CaGe$_{4}$O$_{9}$ (No. 150), (21$\bar{3}$1) slab
functional: DFT-r2SCAN
remark: perhaps lowered by a distortion
surface energy per unit area: 1.09 J/m^2

CaNi$_{2}$Ge$_{2}$ (No. 139), (102) slab, without spin polarization
functional: DFT-r2SCAN
surface energy per unit area: 1.19 J/m^2

V$_{5}$Al$_{2}$C$_{3}$ (No. 166), (01$\bar{1}$2) slab
functional: DFT-r2SCAN
surface energy per unit area: 2.24 J/m^2

Ti8C4N3 (C2/m), (001) surface
functional: DFT-r2SCAN
surface energy per unit area: 1.79 J/m^2

Ba$_{2}$Zr$_{3}$S$_{8}$ (No. 12), (021) slab
functional: DFT-r2SCAN
surface energy per unit area: 0.47 J/m^2

SrPd$_{2}$Sn$_{4}$ (No. 63), (101) slab
functional: r2SCAN+rVV10
surface energy per unit area: 0.98 J/m^2

BaGdCl$_{5}$ (No. 15), (111) slab
functional: DFT-r2SCAN
surface energy per unit area: 0.24 J/m^2

Ag$_{4}$(SO$_{4}$)Se (No. 198), (221) slab
functional: DFT-r2SCAN
remark: perhaps lowered by a distortion
surface energy per unit area: 0.44 J/m^2

ordered ZrSe$_{1.5}$S$_{0.5}$ (No. 6), (010) slab
functional: r2SCAN+rVV10
surface energy per unit area: 0.81 J/m^2

Hf$_{6}$PtAl$_{2}$ (No. 189), (10$\bar{1}$0) slab
functional: DFT-r2SCAN
surface energy per unit area: 2.04 J/m^2

Sc$_{4}$PdZn$_{3}$ (No. 229), (100) slab
functional: DFT-r2SCAN
surface energy per unit area: 1.64 J/m^2

Mg2NbN3 (Cmc21), (100) surface
functional: DFT-r2SCAN
surface energy per unit area: 1.31 J/m^2

Sc2GeTe4 (C2/m), (100) surface
functional: DFT-r2SCAN
remark: may be polar
surface energy per unit area: 0.50 J/m^2

Gd6TeO12 (R-3), (0001) surface
functional: DFT-r2SCAN
surface energy per unit area: 0.92 J/m^2

V$_{3}$O$_{2}$Te$_{4}$ (No. 12), (40$\bar{3}$) slab
functional: DFT-r2SCAN
surface energy per unit area: 0.21 J/m^2

Li$_{2}$EuGeSe$_{4}$ (No. 121), (001) slab
functional: DFT-r2SCAN
surface energy per unit area: 0.51 J/m^2

boron subphosphide (No. 166), (01$\bar{1}$2) slab
functional: DFT-r2SCAN
surface energy per unit area: 2.71 J/m^2

HfZnAl$_{2}$ (No. 63), (132) slab
functional: DFT-r2SCAN
surface energy per unit area: 1.48 J/m^2

CaZnBi$_{2}$ (No. 129), (102) slab
functional: DFT-r2SCAN
surface energy per unit area: 0.35 J/m^2

TaCrB$_{4}$ (No. 191), (11$\bar{2}$4) slab
functional: DFT-r2SCAN
surface energy per unit area: 2.45 J/m^2

AgZnGaTe$_{3}$ (No. 20), (510) slab
functional: r2SCAN+rVV10
surface energy per unit area: 0.49 J/m^2

vanadium(IV) oxide (No. 5), (001) slab
functional: DFT-r2SCAN
surface energy per unit area: 0.58 J/m^2

RbNbO(P$_{2}$O$_{7}$) (No. 14), (001) slab
functional: DFT-r2SCAN
surface energy per unit area: 0.32 J/m^2

TlBa$_{2}$NbO$_{6}$ (No. 12), (31$\bar{1}$) slab
functional: DFT-r2SCAN
surface energy per unit area: 1.01 J/m^2

BaMnTeO$_{6}$ (No. 163), (10$\bar{1}$3) slab
functional: DFT-r2SCAN
surface energy per unit area: 0.93 J/m^2

Sc$_{2}$GeO$_{5}$ (No. 15), (11$\bar{1}$) slab
functional: r2SCAN+rVV10
surface energy per unit area: 1.28 J/m^2

natroxalate (disodium oxalate), (001) slab
functional: r2SCAN+rVV10
surface energy per unit area: 0.41 J/m^2

PbZrO4 (P2/c), (010) surface
functional: r2SCAN+rVV10
surface energy per unit area: 1.20 J/m^2

MnSn(BO$_{3}$)$_{2}$ (No. 148), (10$\bar{1}$7) slab
functional: DFT-r2SCAN
surface energy per unit area: 1.00 J/m^2

Mg6Al7 (R-3m), (10-11) surface
functional: DFT-r2SCAN
surface energy per unit area: 0.83 J/m^2

MnFeAl (No. 129), (110) slab
functional: DFT-r2SCAN
surface energy per unit area: 1.71 J/m^2

Tl4GeS4 (Cc), (11-1) surface
functional: r2SCAN+rVV10
surface energy per unit area: 0.22 J/m^2